- TlCdF₂Cl in P4mm, substitutional bromine impurity at the chlorine site (Br_Cl), with 16.7% bromine: DD-RSH-CAM calculated largest spacing between adjacent energy levels near the Fermi level 4.889 eV, calculated energy separation between the highest filled and lowest empty states 4.889 eV